{"formula": "TlBa2TeO6", "sg": "Fm-3m", "case": "wavelength: 633, thickness: 200", "xc": "PBEsol, from the optical spectrum", "plasma energy of the free electrons [eV]": 3.31}
{"formula": "ZrGa₂ZnN₄", "sg": "R3m", "xc": "PBEsol", "volume [Å³ per atom]": 11.7}
{"formula": "Rh₆YbSi₄", "sg": "P-6m2", "xc": "r2SCAN", "largest atomic moment [μB]": 0.40, "magnetisation [T]": 0.00, "size of the spin polarisation at Fermi level [%]": 0.0, "lead of parallel spins over the best other order [meV per magnetic atom]": -12}
{"formula": "PbI2", "sg": "P63/mmc", "case": "carriers: holes", "xc": "a thermal average over PBEsol's bands (fitted to HSE06's, with spin-orbit coupling)", "holes' conductivity mass on HSE06's bands [mₑ]": 1.356}